Calculated properties

[SevenNet-0 (machine-learned potential)] PbCdO₃ (R3̄): GH = 33.82 GPa, E_VRH = 91.81 GPa, elastic constant C11 = 185.9 GPa, elastic constant C12 = 106.1 GPa, elastic constant C13 = 72.13 GPa, elastic constant C33 = 127.2 GPa
[PET-MAD-S 1.6 (machine-learned potential)] NaLiPb2S3 (Cm): GH = 15.56 GPa, E_VRH = 38.35 GPa, νH = 0.233, longitudinal sound speed in the polycrystalline material = 3.026 km/s, isotropic aggregate VS = 1.786 km/s, ΘD (elastic) = 198.1 K
[MACE-MPA-0 (machine-learned potential)] Ni₂Co₃ (R3̄m): GH = 100.8 GPa, E_VRH = 259.7 GPa, elastic constant C11 = 365.9 GPa, elastic constant C12 = 138.6 GPa, elastic constant C13 = 113.7 GPa, elastic constant C33 = 380.8 GPa
[EAM (force field)] mu-phase Ni₆Ta₇: GH = 40.77 GPa, E_VRH = 112.1 GPa, elastic constant C11 = 233.3 GPa, elastic constant C12 = 123.3 GPa, elastic constant C13 = 96.83 GPa, elastic constant C33 = 245.5 GPa
[MACE-MPA-0 (machine-learned potential)] Ir₄ScMg (F4̄3m), on the lattice of MgYIr4: GH = 53.15 GPa, E_VRH = 142.4 GPa, elastic constant C11 = 206.0 GPa, elastic constant C12 = 118.7 GPa, elastic constant C44 = 60.61 GPa, νH = 0.340
[PET-OMat-S (machine-learned potential)] FeTi₃Te₆ (R3̄): GH = 33.28 GPa, E_VRH = 80.52 GPa, elastic constant C11 = 82.96 GPa, elastic constant C12 = 23.03 GPa, elastic constant C13 = 29.69 GPa, elastic constant C33 = 85.85 GPa
[GGA-PBEsol] In₄NP₂As (Pm): GH = 30.70 GPa, E_VRH = 80.67 GPa, νH = 0.314, theoretical Vickers hardness (Hv, empirical model) = 4.635 GPa, longitudinal sound speed in the polycrystalline material = 4.547 km/s, isotropic aggregate VS = 2.368 km/s
[PET-OMat-S (machine-learned potential)] BiZrPt₁₆ (C2/m): GH = 50.08 GPa, E_VRH = 139.3 GPa, νH = 0.390, longitudinal sound speed in the polycrystalline material = 3.793 km/s, isotropic aggregate VS = 1.609 km/s, ΘD (elastic) = 213.5 K
[GGA-PBEsol] Sc₆C₃N₂ (R3̄m): GH = 44.31 GPa, E_VRH = 118.9 GPa, elastic constant C11 = 180.6 GPa, elastic constant C12 = 119.8 GPa, elastic constant C13 = 93.20 GPa, elastic constant C33 = 159.8 GPa
[HSE] A15 Mo₃Ge: GH = 139.5 GPa, E_VRH = 356.6 GPa, elastic constant C11 = 492.9 GPa, elastic constant C12 = 154.9 GPa, elastic constant C44 = 122.7 GPa, νH = 0.278
[r²SCAN] SnHfO₄ (Cmmm): GH = 105.2 GPa, E_VRH = 272.2 GPa, νH = 0.294, longitudinal sound speed in the polycrystalline material = 6.660 km/s, isotropic aggregate VS = 3.597 km/s
[EAM (force field)] Cu₃Ag₃Co₂ (Amm2): GH = 39.73 GPa, E_VRH = 107.9 GPa, νH = 0.357, longitudinal sound speed in the polycrystalline material = 4.364 km/s, isotropic aggregate VS = 2.055 km/s, ΘD (elastic) = 286.1 K